DFT results

Ge2Si2C in Imm2 / WC (remark: doubtful: it includes the strain energy of another functional's geometry) / ΔE$_{f}$: 0.40 eV per atom
Ba$_{2}$SrAl$_{2}$SnS$_{9}$ in P-3m1 / MACE-MPA-0 (machine-learned potential) / ΔE$_{f}$: -1.09 eV per atom
AgNi$_{8}$CuSn$_{2}$ in P3m1 / AM05 (remark: doubtful: it includes the strain energy of another functional's geometry) / ΔE$_{f}$: -0.01 eV per atom
C$_{6}$H$_{5}$IN$_{2}$ in P-1 / HSE06+D3(BJ) / ΔE$_{f}$: 0.00 eV per atom
HfZr$_{2}$PtSe$_{8}$ in P2/m / SCAN (remark: doubtful: it includes the strain energy of another functional's geometry) / ΔE$_{f}$: -1.22 eV per atom
Ba2AgIn2O6 in C2/m / LAK (remark: doubtful: it includes the strain energy of another functional's geometry) / ΔE$_{f}$: -1.90 eV per atom
TiPtS$_{2}$Se$_{2}$ in Pm / SG4 (remark: doubtful: it includes the strain energy of another functional's geometry) / ΔE$_{f}$: -0.74 eV per atom
RuPd$_{3}$Co$_{2}$ in P3m1 / PET-OMat-S (machine-learned potential) / ΔE$_{f}$: 0.10 eV per atom
CdSn$_{2}$Se$_{2}$Te in Fmmm / r2SCAN meta-GGA (remark: doubtful: it includes the strain energy of another functional's geometry) / ΔE$_{f}$: -0.40 eV per atom
Ti$_{3}$Mo in I4/mmm / DFT-LDA (remark: doubtful: it includes the strain energy of another functional's geometry) / ΔE$_{f}$: 0.05 eV per atom
ordered Mo$_{0.5}$W$_{0.5}$S$_{1.25}$Te$_{0.75}$ in P3m1 / rVV10 / ΔE$_{f}$: -0.56 eV per atom
ordered Pd$_{2}$AgZn$_{0.5}$Cd$_{0.5}$ in P4/mmm / DFT-LDA / ΔE$_{f}$: -0.28 eV per atom
SrZnSi in P-6m2 / r2SCAN meta-GGA / ΔE$_{f}$: -0.50 eV per atom
Mg$_{2}$Sc$_{2}$Pt$_{3}$ in R-3m / SCAN+rVV10 / ΔE$_{f}$: -1.20 eV per atom
HfSe in Cmcm / DFT (PBEsol) / ΔE$_{f}$: -1.20 eV per atom
MgV$_{5}$O$_{12}$ in C2 / SOGGA (remark: doubtful: it includes the strain energy of another functional's geometry) / ΔE$_{f}$: -2.39 eV per atom
Sr$_{3}$Ru$_{2}$Se$_{7}$ in I4/mmm / TPSS (remark: doubtful: it includes the strain energy of another functional's geometry) / ΔE$_{f}$: -0.94 eV per atom
Ni$_{2}$Cu$_{2}$Zn in R-3m / r2SCAN meta-GGA / ΔE$_{f}$: 0.01 eV per atom
ZnIn$_{2}$SnO$_{6}$ in R3 / AM05 (remark: doubtful: it includes the strain energy of another functional's geometry) / ΔE$_{f}$: -1.63 eV per atom
Zr$_{3}$VTa$_{6}$Si$_{8}$ in P1 / DFT (PBEsol) / ΔE$_{f}$: -0.76 eV per atom
Sr$_{4}$Ir$_{4}$Ga$_{2}$PbGe in I4mm / r2SCAN-L (remark: doubtful: it includes the strain energy of another functional's geometry) / ΔE$_{f}$: -0.51 eV per atom
ordered Ge$_{0.5}$Sn$_{0.5}$S$_{0.25}$Te$_{0.75}$ in P4/mmm / r2SCAN meta-GGA / ΔE$_{f}$: -0.10 eV per atom
Li$_{3}$NbO$_{4}$ in C2/m / DFT (PBEsol) / ΔE$_{f}$: -2.47 eV per atom
Ta$_{3}$NbO$_{5}$ in Cm / OFR2 (remark: doubtful: it includes the strain energy of another functional's geometry) / ΔE$_{f}$: -1.99 eV per atom
WZr$_{2}$Mo$_{2}$C$_{5}$ in R3m / DFT (PBEsol) / ΔE$_{f}$: -0.31 eV per atom
NiGe2SeTe2 in I4/mmm / r2SCAN+rVV10 (remark: not the ground state; doubtful: it includes the strain energy of another functional's geometry) / ΔE$_{f}$: 0.06 eV per atom
ordered LaAl$_{0.75}$In$_{0.25}$ in C2/m / r2SCAN meta-GGA / ΔE$_{f}$: -0.51 eV per atom
NiIr2Cu21 in P2/m / PET-OMat-S (machine-learned potential) / ΔE$_{f}$: 0.04 eV per atom
ordered MgSn$_{0.75}$Ge$_{0.25}$P$_{2}$ in P1 / TPSS (remark: doubtful: it includes the strain energy of another functional's geometry) / ΔE$_{f}$: -0.36 eV per atom
LaSr$_{3}$Pd in I4mm / PET-MAD-S 1.6 (machine-learned potential) / ΔE$_{f}$: -0.18 eV per atom
ordered AgIn$_{0.5}$Ga$_{0.5}$S$_{2}$ in I-42m / DFT (PBEsol) / ΔE$_{f}$: -0.46 eV per atom
SrAu$_{4}$Bi$_{4}$ in I4/m / DFT (PBEsol) / ΔE$_{f}$: -0.25 eV per atom